vacuum-separated HfO$_{2}$ (101) slab containing 8 cation planes and constructed from the tetragonal structure (space group P42/nmc), indexed in a 3.6 × 3.6 × 5.2 Å basis, double-sided H$_{2}$O adsorption, 4 per side per 45 Å² cell
functional: r2SCAN on r2SCAN+rVV10 geometries
remark: not checked against measurements; it may have no barrier to the lower form; sensitive to the arrangement of H; only metastable
absolute difference in E$_{vac}$ between the top and bottom surfaces: 0.00 eV

a free-standing (100) film of 6 cation layers cut from monoclinic (P21/c) Hf0.5Zr0.5O2, Hf and Zr in alternate planes, with 1 × (O replaced by 2 F) on each face per 27 Å² cell
functional: PBEsol on r2SCAN+rVV10 geometries
remark: not checked against measurements
absolute difference in E$_{vac}$ between the top and bottom surfaces: 0.01 eV